Computed values

| crystal | case | method | remark | quadrupole coupling C_Q of ¹⁷O [MHz] | field-gradient asymmetry η |
|---|---|---|---|---|---|
| amorphous InGaZnO4 | O atom (bonded to 1 In, 1 Ga and 1 Zn; 2.80 Å from the defect) at an O vacancy holding two H (charge 0; as two H on metals; the missing O was bonded to 2 In, 1 Ga and 1 Zn; nearest metals In at 2.1 Å, Zn at 2.2 Å, Ga at 2.3 Å, In at 2.6 Å and Zn at 3.0 Å) | r2SCAN | such values missed their lab check; a learned potential made the glass | 4.77 | 0.66 |